Computed values

DFT (PBEsol) run on tetragonal Y₂Al₅GaN₈ (P4/mmm) finished: average volume per atom = 10 A^3/atom
PET-OMat-S (machine-learned potential) run on rhombohedral Mg₂LaNi₉ (R3̄m), +0.5% (0001) biaxial strain finished: average volume per atom = 14 A^3/atom